First-principles data

With MS-B86bl, we obtain for ordered InSe0.5S0.5 (P63mc) a calculated band gap of 0.9 eV.

With HSE12s, we obtain for InCu2Ca5 (Fmmm) a mean density of states in a window of roughly ±0.4 eV centred on E_F of 0.528 states/eV per atom.

Calculations on In3Cu2Co2Sb3 (P3m1) with PBEsol yield a lowest q = 0 optical phonon frequency ν_opt (minus sign if imaginary) of 51.27 cm⁻¹.

With PBEsol, we obtain for Sn6InCu3Au2 (P-3m1) a calculated band gap of 0.0 eV.